Relaxed structures from a DFT study of these cases, among others:
- a bilayer of GaSe-type GaInS2 (S-In-Ga-S from the bottom) on SnS2 in AbC AccA stacking; sites lettered from the bottom, anions in capitals, strained to a common lattice
- a bilayer of GaSe-type GaInS2 (S-In-Ga-S from the bottom) on SnS2 in AbC BaaB stacking; sites lettered from the bottom, anions in capitals, strained to a common lattice
- a bilayer of GaSe-type GaInS2 (S-In-Ga-S from the bottom) on SnS2 midway between AbC AccA and AbC BaaB stacking; sites lettered from the bottom, anions in capitals, strained to a common lattice
- a bilayer of GaSe-type GaInS2 (S-In-Ga-S from the bottom) on SnS2 in AbC CbbC stacking; sites lettered from the bottom, anions in capitals, strained to a common lattice
- a bilayer of GaSe-type GaInS2 (S-In-Ga-S from the bottom) on SnS2 sliding from AbC AccA to AbC BaaB stacking; sites lettered from the bottom, anions in capitals, strained to a common lattice
- a bilayer of GaSe-type GaInS2 (S-In-Ga-S from the bottom) on SnS2 with its upper layer shifted 1/6 of the cell's long diagonal from AbC CbbC stacking; sites lettered from the bottom, anions in capitals, strained to a common lattice
- a bilayer of GaSe-type GaInS2 (S-In-Ga-S from the bottom) on SnS2 with its upper layer shifted 5/12 of the cell's long diagonal from AbC CbbC stacking; sites lettered from the bottom, anions in capitals, strained to a common lattice
- a bilayer of GaSe-type GaInS2 (S-In-Ga-S from the bottom) on SnS2 with its upper layer shifted 7/12 of the cell's long diagonal from AbC CbbC stacking; sites lettered from the bottom, anions in capitals, strained to a common lattice

They can include metastable forms, forms that only their symmetry keeps from distorting, and reference structures, such as a clean host or a free molecule. Many lattices were held, and may come from another functional.

A free-standing sheet (1 Ga, 1 In, 4 S and 1 Sn atoms), relaxed in r2SCAN+rVV10:
7
Lattice="3.1888 -1.8411 0 3.1888 1.8411 0 0 0 26" pbc="T T F"
S 0 0 7.19
Sn 2.126 0 8.648
S 4.252 0 10.107
S 4.252 0 13.85
In 2.126 0 15.131
Ga 2.126 0 17.749
S 4.252 0 18.784

A free-standing sheet (1 Ga, 1 In, 4 S and 1 Sn atoms), relaxed in r2SCAN+rVV10 with the layers' lateral shift held:
7
Lattice="3.1888 -1.8411 0 3.1888 1.8411 0 0 0 26" pbc="T T F"
S 0.005 0 7.342
Sn 2.129 0 8.8
S 4.244 0 10.259
S 5.331 0 13.716
In 3.202 0 14.997
Ga 3.174 0 17.615
S 5.3 0 18.649

A free-standing sheet (1 Ga, 1 In, 4 S and 1 Sn atoms), relaxed in r2SCAN+rVV10:
7
Lattice="3.1888 -1.8411 0 3.1888 1.8411 0 0 0 26" pbc="T T F"
S 0 0 7.523
Sn 2.126 0 8.981
S 4.252 0 10.439
S 0 0 13.513
In 4.252 0 14.793
Ga 4.252 0 17.411
S 0 0 18.446

A free-standing sheet (1 Ga, 1 In, 4 S and 1 Sn atoms), relaxed in r2SCAN+rVV10 with the layers' lateral shift held:
7
Lattice="3.1888 -1.8411 0 3.1888 1.8411 0 0 0 26" pbc="T T F"
S 6.374 0 7.496
Sn 2.123 0 8.954
S 4.258 0 10.413
S 0.521 0 13.552
In 4.774 0 14.831
Ga 4.793 0 17.449
S 0.541 0 18.484

A free-standing sheet (1 Ga, 1 In, 4 S and 1 Sn atoms), relaxed in r2SCAN+rVV10 with the layers' lateral shift held:
7
Lattice="3.1888 -1.8411 0 3.1888 1.8411 0 0 0 26" pbc="T T F"
S 6.375 0 7.463
Sn 2.124 0 8.921
S 4.256 0 10.38
S 1.06 0 13.582
In 5.31 0 14.862
Ga 5.319 0 17.48
S 1.066 0 18.514

A free-standing sheet (1 Ga, 1 In, 4 S and 1 Sn atoms), relaxed in r2SCAN+rVV10 with the layers' lateral shift held:
7
Lattice="3.1888 -1.8411 0 3.1888 1.8411 0 0 0 26" pbc="T T F"
S 0 0 7.481
Sn 2.126 0 8.939
S 4.252 0 10.397
S 1.6 0 13.563
In 5.849 0 14.843
Ga 5.842 0 17.461
S 1.591 0 18.495

A free-standing sheet (1 Ga, 1 In, 4 S and 1 Sn atoms), relaxed in r2SCAN+rVV10:
7
Lattice="3.1888 -1.8411 0 3.1888 1.8411 0 0 0 26" pbc="T T F"
S 0 0 7.509
Sn 2.126 0 8.967
S 4.252 0 10.425
S 2.126 0 13.524
In 0 0 14.804
Ga 0 0 17.421
S 2.126 0 18.456

A free-standing sheet (1 Ga, 1 In, 4 S and 1 Sn atoms), relaxed in r2SCAN+rVV10 with the layers' lateral shift held:
7
Lattice="3.1888 -1.8411 0 3.1888 1.8411 0 0 0 26" pbc="T T F"
S 6.374 0 7.335
Sn 2.124 0 8.793
S 4.257 0 10.252
S 3.172 0 13.721
In 1.05 0 15.002
Ga 1.078 0 17.62
S 3.203 0 18.655

A free-standing sheet (1 Ga, 1 In, 4 S and 1 Sn atoms), relaxed in rev-vdW-DF2:
7
Lattice="3.2083 -1.8523 0 3.2083 1.8523 0 0 0 26" pbc="T T F"
S 0 0 7.197
Sn 2.139 0 8.674
S 4.278 0 10.153
S 4.278 0 13.805
In 2.139 0 15.104
Ga 2.139 0 17.736
S 4.278 0 18.789

A free-standing sheet (1 Ga, 1 In, 4 S and 1 Sn atoms), relaxed in rev-vdW-DF2 with the layers' lateral shift held:
7
Lattice="3.2083 -1.8523 0 3.2083 1.8523 0 0 0 26" pbc="T T F"
S 0.007 0 7.343
Sn 2.142 0 8.82
S 4.268 0 10.299
S 5.366 0 13.676
In 3.223 0 14.974
Ga 3.191 0 17.606
S 5.33 0 18.659

A free-standing sheet (1 Ga, 1 In, 4 S and 1 Sn atoms), relaxed in rev-vdW-DF2:
7
Lattice="3.2083 -1.8523 0 3.2083 1.8523 0 0 0 26" pbc="T T F"
S 0 0 7.532
Sn 2.139 0 9.008
S 4.278 0 10.487
S 0 0 13.465
In 4.278 0 14.763
Ga 4.278 0 17.396
S 0 0 18.449

A free-standing sheet (1 Ga, 1 In, 4 S and 1 Sn atoms), relaxed in rev-vdW-DF2 with the layers' lateral shift held:
7
Lattice="3.2083 -1.8523 0 3.2083 1.8523 0 0 0 26" pbc="T T F"
S 6.411 0 7.508
Sn 2.136 0 8.984
S 4.286 0 10.463
S 0.525 0 13.503
In 4.803 0 14.8
Ga 4.822 0 17.432
S 0.544 0 18.485

A free-standing sheet (1 Ga, 1 In, 4 S and 1 Sn atoms), relaxed in rev-vdW-DF2 with the layers' lateral shift held:
7
Lattice="3.2083 -1.8523 0 3.2083 1.8523 0 0 0 26" pbc="T T F"
S 6.413 0 7.47
Sn 2.137 0 8.947
S 4.283 0 10.425
S 1.066 0 13.537
In 5.343 0 14.834
Ga 5.351 0 17.467
S 1.073 0 18.52

A free-standing sheet (1 Ga, 1 In, 4 S and 1 Sn atoms), relaxed in rev-vdW-DF2 with the layers' lateral shift held:
7
Lattice="3.2083 -1.8523 0 3.2083 1.8523 0 0 0 26" pbc="T T F"
S 0 0 7.489
Sn 2.139 0 8.965
S 4.278 0 10.444
S 1.61 0 13.517
In 5.884 0 14.814
Ga 5.878 0 17.447
S 1.6 0 18.5

A free-standing sheet (1 Ga, 1 In, 4 S and 1 Sn atoms), relaxed in rev-vdW-DF2:
7
Lattice="3.2083 -1.8523 0 3.2083 1.8523 0 0 0 26" pbc="T T F"
S 0 0 7.519
Sn 2.139 0 8.995
S 4.278 0 10.473
S 2.139 0 13.477
In 0 0 14.773
Ga 0 0 17.406
S 2.139 0 18.459

A free-standing sheet (1 Ga, 1 In, 4 S and 1 Sn atoms), relaxed in rev-vdW-DF2 with the layers' lateral shift held:
7
Lattice="3.2083 -1.8523 0 3.2083 1.8523 0 0 0 26" pbc="T T F"
S 6.413 0 7.336
Sn 2.137 0 8.813
S 4.284 0 10.292
S 3.193 0 13.682
In 1.058 0 14.979
Ga 1.083 0 17.611
S 3.222 0 18.664

A free-standing sheet (1 Ga, 1 In, 4 S and 1 Sn atoms), relaxed in optB86b-vdW:
7
Lattice="3.201 -1.8481 0 3.201 1.8481 0 0 0 26" pbc="T T F"
S 0 0 7.199
Sn 2.134 0 8.678
S 4.268 0 10.158
S 4.268 0 13.803
In 2.134 0 15.105
Ga 2.134 0 17.732
S 4.268 0 18.788

A free-standing sheet (1 Ga, 1 In, 4 S and 1 Sn atoms), relaxed in optB86b-vdW with the layers' lateral shift held:
7
Lattice="3.201 -1.8481 0 3.201 1.8481 0 0 0 26" pbc="T T F"
S 0.007 0 7.343
Sn 2.138 0 8.822
S 4.258 0 10.302
S 5.354 0 13.675
In 3.216 0 14.976
Ga 3.184 0 17.604
S 5.318 0 18.659

A free-standing sheet (1 Ga, 1 In, 4 S and 1 Sn atoms), relaxed in optB86b-vdW:
7
Lattice="3.201 -1.8481 0 3.201 1.8481 0 0 0 26" pbc="T T F"
S 0 0 7.527
Sn 2.134 0 9.005
S 4.268 0 10.484
S 0 0 13.469
In 4.268 0 14.77
Ga 4.268 0 17.399
S 0 0 18.454

A free-standing sheet (1 Ga, 1 In, 4 S and 1 Sn atoms), relaxed in optB86b-vdW with the layers' lateral shift held:
7
Lattice="3.201 -1.8481 0 3.201 1.8481 0 0 0 26" pbc="T T F"
S 6.397 0 7.501
Sn 2.131 0 8.979
S 4.276 0 10.458
S 0.524 0 13.507
In 4.792 0 14.808
Ga 4.811 0 17.436
S 0.543 0 18.491

A free-standing sheet (1 Ga, 1 In, 4 S and 1 Sn atoms), relaxed in optB86b-vdW with the layers' lateral shift held:
7
Lattice="3.201 -1.8481 0 3.201 1.8481 0 0 0 26" pbc="T T F"
S 6.399 0 7.465
Sn 2.132 0 8.943
S 4.273 0 10.422
S 1.064 0 13.54
In 5.33 0 14.841
Ga 5.339 0 17.469
S 1.071 0 18.524

A free-standing sheet (1 Ga, 1 In, 4 S and 1 Sn atoms), relaxed in optB86b-vdW with the layers' lateral shift held:
7
Lattice="3.201 -1.8481 0 3.201 1.8481 0 0 0 26" pbc="T T F"
S 0 0 7.484
Sn 2.134 0 8.961
S 4.268 0 10.441
S 1.606 0 13.521
In 5.871 0 14.821
Ga 5.865 0 17.449
S 1.597 0 18.504

A free-standing sheet (1 Ga, 1 In, 4 S and 1 Sn atoms), relaxed in optB86b-vdW:
7
Lattice="3.201 -1.8481 0 3.201 1.8481 0 0 0 26" pbc="T T F"
S 0 0 7.512
Sn 2.134 0 8.99
S 4.268 0 10.469
S 2.134 0 13.481
In 0 0 14.781
Ga 0 0 17.409
S 2.134 0 18.464

A free-standing sheet (1 Ga, 1 In, 4 S and 1 Sn atoms), relaxed in optB86b-vdW with the layers' lateral shift held:
7
Lattice="3.201 -1.8481 0 3.201 1.8481 0 0 0 26" pbc="T T F"
S 6.398 0 7.335
Sn 2.132 0 8.813
S 4.274 0 10.293
S 3.184 0 13.682
In 1.055 0 14.983
Ga 1.081 0 17.61
S 3.216 0 18.666

A free-standing sheet (1 Ga, 1 In, 4 S and 1 Sn atoms), relaxed in LDA:
7
Lattice="3.1522 -1.8199 0 3.1522 1.8199 0 0 0 26" pbc="T T F"
S 0 0 7.281
Sn 2.101 0 8.744
S 4.203 0 10.21
S 4.203 0 13.809
In 2.101 0 15.095
Ga 2.101 0 17.675
S 4.203 0 18.712

A free-standing sheet (1 Ga, 1 In, 4 S and 1 Sn atoms), relaxed in LDA with the layers' lateral shift held:
7
Lattice="3.1522 -1.8199 0 3.1522 1.8199 0 0 0 26" pbc="T T F"
S 0.005 0 7.44
Sn 2.104 0 8.903
S 4.195 0 10.369
S 5.268 0 13.67
In 3.164 0 14.956
Ga 3.14 0 17.537
S 5.241 0 18.574

A free-standing sheet (1 Ga, 1 In, 4 S and 1 Sn atoms), relaxed in LDA:
7
Lattice="3.1522 -1.8199 0 3.1522 1.8199 0 0 0 26" pbc="T T F"
S 0 0 7.666
Sn 2.101 0 9.128
S 4.203 0 10.594
S 0 0 13.434
In 4.203 0 14.72
Ga 4.203 0 17.302
S 0 0 18.339

A free-standing sheet (1 Ga, 1 In, 4 S and 1 Sn atoms), relaxed in LDA with the layers' lateral shift held:
7
Lattice="3.1522 -1.8199 0 3.1522 1.8199 0 0 0 26" pbc="T T F"
S 6.299 0 7.63
Sn 2.099 0 9.093
S 4.211 0 10.559
S 0.515 0 13.478
In 4.718 0 14.764
Ga 4.739 0 17.346
S 0.535 0 18.383

A free-standing sheet (1 Ga, 1 In, 4 S and 1 Sn atoms), relaxed in LDA with the layers' lateral shift held:
7
Lattice="3.1522 -1.8199 0 3.1522 1.8199 0 0 0 26" pbc="T T F"
S 6.3 0 7.59
Sn 2.099 0 9.053
S 4.209 0 10.519
S 1.046 0 13.515
In 5.248 0 14.8
Ga 5.259 0 17.381
S 1.056 0 18.418

A free-standing sheet (1 Ga, 1 In, 4 S and 1 Sn atoms), relaxed in LDA with the layers' lateral shift held:
7
Lattice="3.1522 -1.8199 0 3.1522 1.8199 0 0 0 26" pbc="T T F"
S 6.303 0 7.611
Sn 2.101 0 9.073
S 4.204 0 10.539
S 1.58 0 13.494
In 5.78 0 14.779
Ga 5.777 0 17.36
S 1.574 0 18.397

A free-standing sheet (1 Ga, 1 In, 4 S and 1 Sn atoms), relaxed in LDA:
7
Lattice="3.1522 -1.8199 0 3.1522 1.8199 0 0 0 26" pbc="T T F"
S 0 0 7.648
Sn 2.101 0 9.11
S 4.203 0 10.576
S 2.101 0 13.45
In 0 0 14.734
Ga 0 0 17.314
S 2.101 0 18.352

A free-standing sheet (1 Ga, 1 In, 4 S and 1 Sn atoms), relaxed in LDA with the layers' lateral shift held:
7
Lattice="3.1522 -1.8199 0 3.1522 1.8199 0 0 0 26" pbc="T T F"
S 6.302 0 7.426
Sn 2.1 0 8.889
S 4.207 0 10.355
S 3.142 0 13.681
In 1.044 0 14.966
Ga 1.059 0 17.547
S 3.161 0 18.584

A free-standing sheet (1 Ga, 1 In, 4 S and 1 Sn atoms), relaxed in r2SCAN+rVV10 with the layers' lateral shift held:
7
Lattice="3.1888 -1.8411 0 3.1888 1.8411 0 0 0 26" pbc="T T F"
S 3.187 1.836 7.409
Sn 2.125 -0.003 8.867
S 4.255 0.008 10.326
S 1.062 0.443 13.642
In 5.313 0.447 14.922
Ga 5.316 0.476 17.54
S 1.064 0.476 18.574
